Simulation summary

formula; system; theory; remark; result
gas-phase ligand-exchange reaction MoF6 + SiH2Cl2 → MoClF5 + SiH2ClF; -; transition-state theory with Eckart tunneling on PBE0-D3(BJ)//ωB97X-D3(BJ); not checked against measurements; "log10 of the bimolecular rate constant in cm³/(molecule·s) at 100 °C (high-pressure limit) -30.0; log10 of the bimolecular rate constant in cm³/(molecule·s) at 200 °C (high-pressure limit) -26.8; log10 of the bimolecular rate constant in cm³/(molecule·s) at 300 °C (high-pressure limit) -24.7; log10 of the bimolecular rate constant in cm³/(molecule·s) at 400 °C (high-pressure limit) -23.1"
amorphous InGaZnO4 with a surface OH density of 6.9 nm⁻²; "surface Zn atom (bonded to 3 O, and to I of the adsorbate; 0.8 Å below the adsorbate-free surface's top heavy atom) beside reacted SiH2I2 (split into SiH2 (on O), I (on Zn) and I (on In)), θ = 0.86 nm⁻²"; HSE06 ΔSCF on r2SCAN+rVV10 geometries; "its lab check passed, but had no case like this; one small patch, and a learned potential made the glass; the surface is metastable, as it has a lower form; its calibration, in a metal, may not carry over; other products may be lower"; Zn 2p3/2 binding energy (referenced to the vacuum level of the adsorbate-free surface, calibrated to one measured line) 1026.48 eV
free pair of neutral titanium and bromine atoms; lowest-energy state found, with respect to the isolated atoms; scalar-relativistic Hartree-Fock; not checked against measurements; "E_int at R = 2 Å -0.689 eV; E_int at R = 2.2 Å -2.467 eV"
CH2CHCH* dissociation to CHCHCH* + H* at the (110) surface of molybdenum; -; RPBE//rev-vdW-DF2; -; reaction barrier measured from the adsorbed reactant 0.40 eV
free pair of neutral niobium and rhodium atoms; lowest-lying state found, classical elastic scattering, repulsive part of the interaction, Nb initially at rest, vs. Rh lab kinetic energy; scalar-relativistic r2SCAN; not checked against measurements; "nuclear stopping cross-section ε_n at an incident energy of 211 eV 466 eV Å²; nuclear stopping cross-section ε_n at an incident energy of 632 eV 942 eV Å²; nuclear stopping cross-section ε_n at an incident energy of 2108 eV 1850 eV Å²; nuclear stopping cross-section ε_n at an incident energy of 6323 eV 2970 eV Å²"
c-In2O3; Va_In–Mg_In complex, charge -1, spin 1/2, on the In site with 6 O at a mean 2.18 Å and the In site with 6 O at a mean 2.19 Å, about C1 symmetry, nucleus: O with 1 O at 1.31 Å and 1 In at 2.47 Å, with the most spin; r2SCAN on HSE06 geometries; -; atomic spin population (Voronoi partitioning) 0.503 electrons
a-InZnO (In:Zn = 1:1); "Zn atom (bonded to 4 O; to 5 O without the defect; 3.07 Å from the defect) at an O vacancy (charge +2; the missing O was bonded to 1 In and 3 Zn; nearest metals Zn at 1.9 Å, In at 2.1 Å, Zn at 2.2 Å, Zn at 3.1 Å and Zn at 3.2 Å)"; r2SCAN meta-GGA; "not checked against measurements; a learned potential made the glass; without the cell's charged background, about 0.2 eV higher per unit of positive charge; with the core hole its sign may differ"; "ΔE_B(Zn 1s, initial state) with respect to the pristine-film Zn average 0.55 eV; initial-state contribution to the Zn 1s binding energy shift, referenced to the same atom with no defect present 0.33 eV"
a-GaZnO (Ga:Zn = 2:1); "Ga atom (bonded to 5 O; 2.52 Å from the defect) at an O vacancy (charge +2; the missing O was bonded to 3 Ga; nearest metals Ga at 2.4 Å, Ga at 2.5 Å, Ga at 2.6 Å, Ga at 2.8 Å and Zn at 3.0 Å)"; LAK on r2SCAN geometries; "such values missed their lab check; a learned potential made the glass; includes a lasting rearrangement of the glass"; quadrupole interaction constant C_Q of the ⁷¹Ga nucleus 24.8 MHz
hydrolytic Si–O cleavage facilitated by aqueous H2PO4⁻ in a Si(OSiH3)2F-OSiH3 cluster representing SiO2; 3 additional explicit H₂O, etchant at 1 mol L⁻¹, associative reaction path; LC-ωPBE-D3(BJ)/SMD//B3LYP-D4; this method missed its lab check; "TS4 Gibbs energy ΔG referenced to the separate reactants at 25 °C (Si–O bond rupture) 53.8 kJ mol⁻¹; G(product complex) − G(separated reactants) at 25 °C 26.9 kJ mol⁻¹"
appearance of Cl⁺ from gaseous SO2Cl under electron impact (co-products: SO2 + 2 e⁻); -; CCSD(T)//ωB97X-D3(BJ); not checked against measurements; thermochemical onset at 0 K 13.23 eV
gaseous AsHF2; name: difluoroarsine; CCSD(T)//ωB97X-D3(BJ); not checked against measurements; "adiabatic ionisation energy 10.89 eV; EA (adiabatic) 0.71 eV; VDE of the anion 2.94 eV"
slab model of the orthorhombic Pca21 ZrO2 (101) surface (free-standing, 8 cation layers); polar axis ∥ c, double-sided NH3 adsorption at 3 per 37 Å² per face; r2SCAN+rVV10; "the same calculation in HSE06 missed its lab check; it may have no barrier to the lower form; sensitive to the arrangement of H; only metastable; the k-mesh can miss a band edge"; "ionisation potential from the bulk valence band maximum at the positively polarised face 4.19 eV; bulk-referenced ionization potential of the negatively polarized surface 6.06 eV"
bare ruthenium(0001); reaction Ta(NMe2)5 → Ta(NMe2)4* + NMe2* (Ta(NMe2)5 = pentakis(dimethylamido)tantalum), lateral cell area: 1.01 nm²; optB88-vdW//r2SCAN+rVV10; not checked against measurements; final-state energy with products adsorbed, relative to reactants at infinite separation -2.53 eV
bare cobalt(0001); reaction MoOCl4 → MoOCl3* + Cl*, lateral cell area: 0.84 nm²; rev-vdW-DF2//r2SCAN+rVV10; "r2SCAN+rVV10 missed its lab check on barriers; a lower path may exist; its electronic state is in doubt; the adsorbed molecule has a nearly broken bond"; energy barrier with respect to the adsorbed state 0.18 eV
(110)-oriented silicon with hydrogen surface termination outside the reaction site; band of the bend of SiH bonded to three Si (4 modes per cell) at the reacting site before the step SiH3* → SiH* + H2(g) (at two bonded surface atoms (Ge-SiH3 and Ge-H)), lateral cell size 1.3 nm²; rev-vdW-DF2; -; intensity-weighted band centre (harmonic) 606 cm^-1
amorphous Al2O3 with 7.2 OH per nm²; C atom (bonded to 2 F, and to O and Al of the surface) of intact adsorbed CF2, coverage 0.90 per nm²; r2SCAN ΔSCF on r2SCAN+rVV10 geometries; "not checked against measurements; one small patch, and a learned potential made the glass; the surface is metastable, as it has a lower form; at best metastable, as a reacted form is lower; a bond of the surface opens"; "C 1s XPS peak shift in binding energy, referenced to C with 2 bonded F neighbours in CF2 vapour -3.95 eV; initial-state contribution to the carbon 1s chemical shift from carbon with 2 bonded fluorine neighbours in CF2 vapour -1.36 eV; final-state relaxation contribution to the C 1s chemical shift from carbon bonded to 2 fluorine atoms in the free CF2 molecule -2.59 eV"
clean (100) surface of TiN; "(1-ethyl-1,4-cyclohexadiene)(ethylbenzene)ruthenium adsorbed on a full inhibitor layer of ethanol (bound by EtOH → C2H5O* + ½ H2; 6.7 per nm²), 1.78 nm² supercell, gas pressure 10 Pa"; transition-state theory on optB88-vdW//r2SCAN+rVV10; "not checked against measurements; its electronic state is in doubt; with estimated vibrations"; log₁₀ of the equilibrium fractional surface coverage of the undissociated molecule at 250 °C, reactions excluded -8.3
low quartz (SiO2); B_i center, charge state +1; r2SCAN meta-GGA; such values missed their lab check; "O 1s binding energy shift from the defect-free crystal in the initial-state approximation, for one atom 3.0 Å from the defect centre (highest value of 3 site types at this distance) 1.38 eV; initial-state ΔE_B(O 1s), defective minus perfect crystal, for a single atom 3.1 Å from the defect centre (lower signed value of 2 site types there) 0.81 eV; O 1s BE(defective) − BE(pristine), initial state only, single atom, higher-valued of 2 kinds of site at 3.1 Å from the defect centre 1.28 eV; O 1s binding energy shift relative to defect-free bulk in the initial-state approximation (single atom 3.2 Å from the defect centre) 0.82 eV; O 1s binding-energy shift from the defect-free crystal in the initial-state approximation (average of 2 atoms 4.7 Å from the defect center) 1.29 eV"
In vacancy with added H near the amorphous HfO2/amorphous In3GaZn2O8 interface; 3.2 Å deep in a-In3GaZn2O8, measured from interface 1; r2SCAN meta-GGA; "one site in one model; a metastable level in HSE06; the glass itself may hold the carrier; the same calculation in HSE06 missed its lab check"; "thermodynamic transition level ε(0/-1) relative to the valence band maximum of amorphous In3GaZn2O8 0.62 eV; thermodynamic transition level ε(-1/-2) relative to the valence band maximum of amorphous In3GaZn2O8 0.29 eV"
bare tungsten(110); "reaction Hf(NMe2)4 → C8H23HfN4* + H* (by C-H scission; Hf(NMe2)4 = tetrakis(dimethylamido)hafnium) at a full inhibitor layer of pyrrole (bound by pyrrole → C4H4N* + ½ H2; 4.7 per nm²), less one molecule per cell,, lateral cell area: 1.48 nm²"; optB88-vdW//r2SCAN+rVV10; not checked against measurements; "E_TS relative to the separated reactants -0.45 eV; energy barrier with respect to the adsorbed state 0.87 eV; ΔE_TS = E_TS(with inhibitor) − E_TS(without inhibitor), best site on each surface 2.48 eV; final-state energy with products adsorbed, relative to reactants at infinite separation -0.67 eV"
amorphous indium gallium zinc oxide with an atomic ratio of In:Ga:Zn = 2:1:1; Ga atom (bonded to 5 O at 1.81 to 2.16 Å), non-defective cell, melt-quench realization 7; HSE06 on r2SCAN geometries; "such values missed their lab check; a learned potential made the glass"; quadrupole interaction constant C_Q of the ⁷¹Ga nucleus 19.5 MHz
RuF3 adsorbed on Al-terminated RuAl(100) precovered with 9.3 Al per nm²; 1.07 nm² cell; rev-vdW-DF2; "a bond is so stretched that an adsorbate may be little more than its pieces; an adsorbed state may be short-lived"; "minimum adsorbate–surface Ru–Al distance 2.47 Å; minimum adsorbate–surface F–Al distance 1.73 Å; length of the Ru–F bond in the adsorbed state 2.13 Å"
aqueous oxidation of the Si-Si bond of Si(SiH3)(OH)2-SiH3 (a cluster model of silicon) by peracetic acid with HF; stepwise oxidation mechanism, with 3 additional explicit waters, etchant as a preformed complex at 1 M; r2SCAN-D4/SMD//B3LYP-D4; this method missed its lab check; "Gibbs free energy barrier at 25 °C (largest rise from the reactants or any preceding minimum) 56.8 kJ mol⁻¹; per-bond log10 TST rate (rate in s⁻¹) for 1 M preassociated etchant at T = 25 °C 2.8"
reaction Mo(N(CH3)2)4* → Mo(N(CH3)2)3* + N(CH3)2* on Si-terminated tetragonal MoSi2(112) precovered with 6.1 Cl per nm²; simulation cell of 1.65 nm² in the surface plane; RPBE//rev-vdW-DF2; "the surface itself rearranges; the layer rearranges into a higher form than its reference, and a lower one may exist; the search may have missed a lower arrangement of the layer; may include a further rebuilding of the surface; any barrier to entering the layer is left out"; transition-state energy relative to the gas-phase reactant 4.79 eV